With r2SCAN meta-GGA, we obtain for the B–Sc complex (BMg–ScMg) in MgO (charge-state-specific ground-state geometry) (remark: not checked against measurements) a lowest principal elastic dipole moment at charge 0 (positive sign: defect expands the lattice) of 0.9 eV, a P2 (q = 0), elastic dipole tensor eigenvalue with P1 ≤ P2 ≤ P3 (positive for expansion) of 11.8 eV and a highest principal component of the elastic dipole tensor, P_max (charge state 0, positive for expansion of the host) of 20.5 eV. Calculations on the transition state in the aqueous cleavage of the Zr-N bond of ZrF3-NH2 (a cluster model of the oxidised surface of a nitride of Zr) by OH⁻ (3 further explicit waters, etchant at 1 mol/L, hydrolysis; at this point: Zr-N breaks) with ωB97M-V/SMD//B3LYP-D4 yield a Zr–N(leaving group) Wiberg bond index of 0.07, an intrinsic atomic orbital partial charge on the central zirconium atom of 1.84 e and a leaving N atom charge (IAO) of -0.84 e. With r2SCAN-D4//ωB97X-D3(BJ), we obtain for the gas-phase dissociative ionization e⁻ + ZrCl3(dmae) → ZrCl2(dmae) + Cl⁺ + 2 e⁻ (dmae: 2-dimethylaminoethoxo) (remark: not checked against measurements) a thermodynamic threshold (T = 0 K) of 18.00 eV. Calculations on Al-on-Si substitution near the SiO2/polar Al0.25Ga0.75N interfaces (5.7 Å into the amorphous SiO2 from interface 2, the N face, (000-1), of Al0.25Ga0.75N against SiO2, at a site bonded to 4 O, Fermi level at the VBM of Al0.25Ga0.75N, against fcc Al and Si) with HSE06 hybrid DFT (remark: one site in one model; a hybrid's energy for a metal is a doubtful reference; not checked against measurements) yield a formation energy for a defect charge of +1 of 2.08 eV, a formation energy for a defect charge of 0 of 2.52 eV and a formation energy for a defect charge of -1 of 3.20 eV. Calculations on the aqueous-phase conversion of [TeO(C6H4O2)(OH)3]⁻ to [TeO2(C6H4O2)(OH)2]²⁻ with release of H⁺ (ligand, in any protonation state: catecholate) with r2SCAN-D4/SMD//B3LYP-D4 with 12 explicit outer waters (remark: the same calculation in ωB97M-V/SMD missed its lab check; the method's mean absolute error on like measurements is 2.6 log units) yield a pK_a at 25 °C of 7.4. Calculations on the transition state of the gas-phase abstraction Rh(EtCp)(CO)2 + NH2 → Rh(cyclo[C(CH2CH2)CHCHCHCH])(CO)2 + NH3 (doublet path) with ωB97X-D3(BJ) yield an imag. freq. (abs. value) of 1843 cm-1, a net Hirshfeld charge on the first reactant moiety of 0.06 e and a Nα − Nβ on the first reactant fragment of 0.49. With PBEsol on r2SCAN geometries, we obtain for Nb in an interstitial position (Nb_i) in CTa (Fm-3m) (remark: not checked against measurements) a Nb defect formation energy (reference: elemental bulk Nb) of 11.87 eV. With r2SCAN ΔSCF on r2SCAN+rVV10 geometries, we obtain for a Ti atom (bonded to 4 Br, and to N of the surface) of intact adsorbed TiBr4 on bare TiN(100) surface (adsorbed at a surface density of 0.86 × 10¹⁴ per cm²) (remark: its lab check passed, but had no case like this; less sure for a transition metal in a compound) a XPS chemical shift of Ti 2p3/2 from the substrate component of 0.00 eV, an initial-state contribution to the Ti 2p3/2 core-level shift relative to the substrate peak of 0.38 eV and a core-hole screening contribution to the Ti 2p3/2 BE shift relative to the substrate signal of -0.38 eV.